Simulation summary

| Crystal | Symmetry | System | Functional | Formation energy [eV] |
|---|---|---|---|---|
| Sn<sub>2</sub>Ge<sub>5</sub>C | Pm | neutral point defect Sn<sub>i</sub>, 32-atom supercell, referenced to the pure elements | PET-MAD-S 1.6 (machine-learned potential) | 2.89 |
| Ti<sub>6</sub>PtAu | Pm-3 | neutral point defect Vac<sub>Ti</sub>, 32-atom supercell, referenced to the pure elements | r2SCAN | 2.52 |
| PdAu<sub>2</sub>Cu<sub>4</sub>Sn<sub>5</sub> | P3m1 | neutral point defect Pd<sub>Cu</sub> (site 3 of 4), 36-atom supercell, referenced to the pure elements | PET-MAD-S 1.6 (machine-learned potential) | -0.31 |
| Ti<sub>2</sub>Al | P6<sub>3</sub>/mmc | neutral point defect Vac<sub>Ti</sub> (11-fold site), Al-rich limit, 36-atom supercell | r²SCAN+rVV10 | 1.57 |